{"formula": "a Ge dangling bond (backed by two Si and one Ge) with added SH near the interface of SiO2 on relaxed Si0.5Ge0.5(001)", "case": "0.9 Å into the Si0.5Ge0.5 from interface 1", "xc": "HSE06 hybrid DFT", "remark": "one site in one model", "net spin magnetic moment in charge state 0 [Bohr magnetons]": 0.00}
{"formula": "diamond cubic Si", "sg": "Fd-3m, No. 227", "case": "pair made of a substitutional Bi atom and an interstitial F atom, N↑ − N↓ equivalent to 0 μB at q = +2 and 1 μB at q = +1", "xc": "DD-r2SCAN", "remark": "one charge is never the lowest (negative U); the pair isn't bound at some charges; from an extrapolated curve; such barriers missed their lab check, and real ones can be far lower", "classical activation energy for hole capture at charge +1, from the CC diagram [eV]": 0.25}
{"formula": "a-InGaZnO (In:Ga:Zn = 4:1:1)", "case": "O atom (neighbours Ga at 1.85 Å (which has 3 O), Ga at 1.85 Å (4 O), In at 2.24 Å (6 O); 2.82 Å from the defect) at interstitial H (charge -1; as H on metal; nearest metals Ga at 1.6 Å, In at 2.0 Å, In at 3.1 Å, In at 3.3 Å and In at 3.4 Å)", "xc": "HSE06 ΔSCF on r2SCAN geometries", "remark": "not checked against measurements; a learned potential made the glass; usually not the lowest form at this charge; includes a lasting rearrangement of the glass; without the cell's charged background, about 0.2 eV higher per unit of positive charge", "O 1s core-level shift (CLS) from the mean O binding energy in the pristine film [eV]": 0.70}
{"formula": "bare GaN(10-10)", "case": "I atom (in H2ISi; bonded to Si, and to Ga of the surface) of reacted SiH2I2 (split into H2ISi (on Ga and N) and I (on Ga)), coverage 1.01 per nm²", "xc": "HSE06 ΔSCF on r2SCAN+rVV10 geometries", "remark": "not checked against measurements; other products may be lower", "I 3d5/2 binding energy minus that of I bonded to Si in gaseous SiH2I2 [eV]": -1.14}
{"formula": "dissociation of adsorbed HCOOH into adsorbed CHOH and O on Ir(111) with 1.9 preadsorbed Cp ligands per nm²", "case": "1.61 nm² surface supercell", "xc": "harmonic transition-state theory on rev-vdW-DF2", "remark": "this method missed its lab check on clean surfaces' barriers; the layer has a lower arrangement that the search missed", "log10 of the forward rate constant in s⁻¹ at 200 °C": 3.8, "log10 of the forward rate constant in s⁻¹ at 300 °C": 5.2, "log10 of the forward rate constant in s⁻¹ at 400 °C": 6.2, "lg(k_rev/s⁻¹) at 300 °C, site-normalised, unit coverages": 6.9}
{"formula": "a-InGaZnO (In:Ga:Zn = 3:1:2)", "case": "Ga atom (bonded to 5 O; 3.29 Å from the defect) at an O vacancy with one H 3.3 Å away (charge -1; as H on metal; the missing O was bonded to 3 In and 1 Zn; the metals nearest to the vacant site are In at 1.7 Å, In at 2.1 Å, In at 2.5 Å, In at 2.7 Å and Zn at 3.7 Å)", "xc": "HSE06 on r2SCAN geometries", "remark": "such values missed their lab check; a learned potential made the glass; it may ionize in a larger cell; metals trap two of the electrons, and in HSE06 such forms are almost never as stable as charge +1", "C_Q (e²qQ/h) of ⁷¹Ga [MHz]": 11.1}
{"formula": "amorphous SiO2 with a surface OH density of 4.1 nm⁻²", "case": "etch step (*O)SiF3 + H(g) → *OH + SiF3(g) (H• breaking the last Si-O back bond, from the O side; once the site has reacted with 2 HF), pre-reaction Si–F 1.56/1.57/1.57 Å, Si–O 1.60 Å at the reacting Si, 1.60 Å bond cleaved, 1.45 nm² in-plane cell", "xc": "HSE06-D3(BJ)//r2SCAN+rVV10", "remark": "one patch of a glass that a learned potential made; one site of one small amorphous model; the surface is metastable, as it has a lower form", "calculated pre-reaction bandgap of the thin slab with surface states [eV]": 7.53, "energy of the highest occupied state of the initial slab, referenced to vacuum [eV]": -9.13, "vacuum-referenced lowest unoccupied eigenvalue of the slab prior to the step [eV]": -1.60, "calculated band gap Eg of the thin slab after reaction (surface states included, any gas-phase product removed) [eV]": 7.56, "vacuum-aligned highest occupied level of the product slab, free of gaseous products [eV]": -8.95, "lowest unoccupied energy level of the slab relative to vacuum after the reaction step and removal of any gaseous product [eV]": -1.39}
{"formula": "aqueous [Sr(C6H6O7)(H2O)6] complex", "case": "dodecahedral, singlet, ligand bound by 2 carboxyl O, protonated at alcohol O and carboxyl O; ligand, in any protonation state: citrate", "xc": "ωB97M-V/SMD//B3LYP-D4 with 12 explicit outer waters", "total intrinsic atomic orbital (IAO) charge on the outer waters [e]": -0.04}